DFT results

[RPBE//rev-vdW-DF2] reaction Ru(Me-amd)2(CO)2* + O* → Ru(Me-amd)(CO)2* + CH3NC(CH3)(O)NCH3* on Ru(0001), Me-amd: N,N'-dimethylacetamidinate (remark: this method puts whole depositions too far uphill): Δ_rE for separately adsorbed species = -0.02 eV